gas-phase dissociative ionization e⁻ + ZnH(NEt2) → ZnH⁺ + NEt2 + 2 e⁻ by B2GP-PLYP-D3(BJ)//ωB97X-D3(BJ) (remark: not checked against measurements) => reaction threshold energy from thermochemistry at 0 K 10.98 eV
gas-phase dissociative electron attachment e⁻ + AlMe3(SMe2) → AlMe3⁻ + Me2S by r2SCAN-D4//ωB97X-D3(BJ) (remark: not checked against measurements) => reaction threshold energy from thermochemistry at 0 K 0.71 eV
the gas-phase ion-pair formation e⁻ + Ga(SH) → Ga⁺ + SH⁻ + e⁻ by ωB97M-V//ωB97X-D3(BJ) (remark: not checked against measurements) => reaction threshold energy from thermochemistry at 0 K 7.18 eV
dissociative attachment process e + WO2I2 → O + WOI2⁻ in the gas phase by ωB97M-V//ωB97X-D3(BJ) (remark: not checked against measurements) => reaction threshold energy from thermochemistry at 0 K 4.57 eV
gas-phase dissociative ionization e⁻ + InH2(NMe2) → InH2 + NMe2⁺ + 2 e⁻ by B2GP-PLYP-D3(BJ)//ωB97X-D3(BJ) (remark: not checked against measurements; a ground state's spin is unsure; the ion is taken intact, though it has a lower isomer) => reaction threshold energy from thermochemistry at 0 K 11.59 eV
gas-phase ion-pair formation e⁻ + CH2SiMe3 → CH3Si(CH)(CH3)2⁺ (rearranged) + H⁻ + e⁻, parent molecule: trimethylsilylmethyl radical by B2GP-PLYP-D3(BJ)//ωB97X-D3(BJ) (remark: not checked against measurements) => reaction threshold energy from thermochemistry at 0 K 9.54 eV
PtCl2⁺ + Cl + 2e⁻ channel in electron ionization of gaseous PtCl3 by B2GP-PLYP-D3(BJ)//ωB97X-D3(BJ) (remark: not checked against measurements) => reaction threshold energy from thermochemistry at 0 K 12.33 eV
the gas-phase dissociative ionization e⁻ + Mo(CO)5(CNMe) → Mo(CO)5 + CNMe⁺ + 2 e⁻, CNMe: methyl isocyanide by ωB97M-V//ωB97X-D3(BJ) (remark: not checked against measurements) => reaction threshold energy from thermochemistry at 0 K 13.20 eV